[DFT-r2SCAN] Mg3Pd12Te in P4/mmm: Fermi-level DOS including spin-orbit effects = 0.90 per eV per atom
[DFT-r2SCAN] Ca2 N1 Tl1 in Cmcm: Fermi-level DOS including spin-orbit effects = 0.28 per eV per atom
[DFT-r2SCAN] Au1 B2 Ir2 in I4/mmm: Fermi-level DOS including spin-orbit effects = 0.27 per eV per atom
[DFT-r2SCAN] Li2 S6 U1 Zr2 in C2/m: Fermi-level DOS including spin-orbit effects = 0.35 per eV per atom
[DFT-r2SCAN] C2 Pr2 Re1 in Pnma: Fermi-level DOS including spin-orbit effects = 0.38 per eV per atom
[DFT-r2SCAN] Ba4 Mg1 O8 Sb1 in Cmmm: Fermi-level DOS including spin-orbit effects = 0.30 per eV per atom
[DFT-r2SCAN] C3 In3 Ta2 Y4 in C2/c: Fermi-level DOS including spin-orbit effects = 0.36 per eV per atom
[DFT-r2SCAN] Au2 Pd1 Sr4 in Cm: Fermi-level DOS including spin-orbit effects = 0.55 per eV per atom
[DFT-r2SCAN] Au1 C2 P1 Ti4 in P-6m2: Fermi-level DOS including spin-orbit effects = 0.65 per eV per atom
[DFT-r2SCAN] Ga3 Ir4 Mg1 Y2 in P-4m2: Fermi-level DOS including spin-orbit effects = 0.44 per eV per atom
[DFT-r2SCAN] Ag1 Au3 Ga4 Y2 in P-4m2: Fermi-level DOS including spin-orbit effects = 0.43 per eV per atom
[r²SCAN+rVV10] Ge3 Sb1 Se6 in P21/m: Fermi-level DOS including spin-orbit effects = 0.18 per eV per atom
[DFT-r2SCAN] Ir4 Si2 Zr1 in Pnma: Fermi-level DOS including spin-orbit effects = 0.47 per eV per atom, SOC-corrected cohesive energy = 6.62 eV/atom
[DFT-r2SCAN] Y6Ir2O in P21/c: Fermi-level DOS including spin-orbit effects = 0.73 per eV per atom, SOC-corrected cohesive energy = 5.67 eV/atom
[DFT-r2SCAN] Al3 Au1 V12 in Pmmm: Fermi-level DOS including spin-orbit effects = 1.12 per eV per atom
[DFT-r2SCAN] Hf4 Mg1 Ru5 in P4/mmm: Fermi-level DOS including spin-orbit effects = 0.37 per eV per atom, SOC-corrected cohesive energy = 6.34 eV/atom